DFT results

formula & functional & remark & result \\
\hline
NiAl(110) coating on YF3(001) & r2SCAN+rVV10 & this method failed a lab check: a work of adhesion's change between two substrates & interfacial work of separation 0.650 J/m^2; adhesion work (no more than twice the surface energy of the metal) 0.652 J/m^2; wetting angle θ 132 deg \\
Fm-3m Cu(100) deposited on Fm-3m Pd(100) & r2SCAN+rVV10 & - & interfacial work of separation 3.86 J/m^2; shortest film–substrate distance 2.46 Å; work function of Cu minus that of Pd -0.565 eV \\